DFT results

Within DFT-PBEsol, a Pb-for-As substitution (PbAs) in Nb3AsSe3 (P6_3/m, no. 176) (on 1 of 4 sublattice sites) is found to have an electronic DOS in a window of about ±0.4 eV centered on the Fermi energy of 0.452 states/eV per atom.
Within DFT-HSE06, a CoAuO2(11-20) slab (R-3m, no. 166) (4.3 Å thin film) is found to have an EA of 4.3 eV.